crystal & symmetry & system & method & remark & energy of substitution [eV] \\
\hline
ScNi6Ge4 & P-6m2, no. 187 & Ga substituting for Ge (9-fold site), on 1 of 12 sublattice sites & HSE & doubtful: it includes the strain energy of another functional's geometry & 0.09 \\
Hf2Cr3Mn & R-3m, no. 166 & Ta substituting for Hf, on 1 of 8 sublattice sites & WC & doubtful: it includes the strain energy of another functional's geometry & 0.07 \\
HP3-SiS2 & - & Bi substituting for Si, on 1 of 16 sublattice sites & mBEEF & doubtful: it includes the strain energy of another functional's geometry & 2.85 \\
ordered Hf0.25Zr0.75S0.25Te1.75 & P3m1, no. 156 & Lu substituting for Hf, on 1 of 4 sublattice sites & r²SCAN+D3(BJ) & - & -0.66 \\
KLa2TaO6 & R3, no. 146 & Ti substituting for Ta, on 1 of 4 sublattice sites & GGA-PBEsol & - & 2.40 \\
TiNbMo2 & P4/mmm & Pb substituting for Mo, 1 in 16 & r²SCAN & doubtful & 0.10 \\
NiAl2O4 & I4_1/amd, no. 141 & Hg substituting for Al, on 1 of 8 sublattice sites & r²SCAN & doubtful: the run may have ended in a false, metastable or unconverged electronic or spin state & 7.82 \\
Cu3AsS4 & I-42m & Se substituting for As, 1 in 4 & AM05 & doubtful: it includes the strain energy of another functional's geometry & 1.33 \\